Calculations on CoNiAl₁₂ [P1̄] with r²SCAN yield an average bond length from Co to its 10 closest atoms of 2.507 Å.